At the r²SCAN level, ThCd2 (P6/mmm) shows a mean Bader basin volume (Th) of 26.8 Å³ and a mean Bader basin volume (Cd) of 24.7 Å³.
At the r²SCAN level, Ba<sub>2</sub>CaB<sub>2</sub>O<sub>6</sub> (R-3m) shows a mean Bader basin volume (Ba) of 23.2 Å³, a mean Bader basin volume (Ca) of 11.2 Å³, a mean Bader basin volume (B) of 1.6 Å³ and a mean Bader basin volume (O) of 15.2 Å³.
At the r²SCAN level, Ti<sub>3</sub>Zr<sub>3</sub>GeSi<sub>2</sub> (P-62m) shows a mean Bader basin volume (Zr) of 16.2 Å³, a mean Bader basin volume (Ti) of 12.7 Å³, a mean Bader basin volume (Ge) of 24.0 Å³ and a mean Bader basin volume (Si) of 24.7 Å³.
At the r2SCAN+rVV10 level, AgCeTeSe (R-3m) shows a mean Bader basin volume (Ag) of 23.2 Å³, a mean Bader basin volume (Ce) of 21.8 Å³, a mean Bader basin volume (Te) of 36.6 Å³ and a mean Bader basin volume (Se) of 32.9 Å³.
According to r2SCAN+rVV10, Mo2Te3Se (Pm) has a mean Bader basin volume (Mo) of 14.9 Å³, a mean Bader basin volume (Te) of 31.7 Å³ and a mean Bader basin volume (Se) of 26.1 Å³.
According to r2SCAN+rVV10, Pu<sub>2</sub>PaK<sub>3</sub>Se<sub>6</sub> (C2/m) has a mean Bader basin volume (K) of 21.5 Å³, a mean Bader basin volume (Pa) of 21.9 Å³, a mean Bader basin volume (Pu) of 22.7 Å³ and a mean Bader basin volume (Se) of 38.2 Å³.
According to r²SCAN, Cu<sub>2</sub>GdLiP<sub>2</sub> (P-3m1) has a mean Bader basin volume (Li) of 3.1 Å³, a mean Bader basin volume (Gd) of 16.6 Å³, a mean Bader basin volume (Cu) of 13.6 Å³ and a mean Bader basin volume (P) of 21.9 Å³.
According to r2SCAN+rVV10, C12H4Cl4S4 (P21/c) has a mean Bader basin volume (C) of 9.9 Å³, a mean Bader basin volume (H) of 5.6 Å³, a mean Bader basin volume (S) of 22.9 Å³ and a mean Bader basin volume (Cl) of 28.4 Å³.